Calculated properties

compound & system & functional & remark & isotropic hyperfine coupling to arsenic-75 [MHz] & axial component T of the As-75 hyperfine tensor (A∥ = a$_{iso}$ + 2T) [MHz] \\
\hline
zinc-blende GaAs & vanadium-on-Ga substitution, charge 0, spin 1, about Td symmetry, nucleus: As with 4 Ga at 2.45 to 2.46 Å, 6.18 Å from the atom with the most spin, mean of 12 alike & hybrid DFT (HSE06) & the isotropic part lacks core polarization; in a test radical the isotropic part was over 25% off the all-electron value & -1.41 & -0.63 \\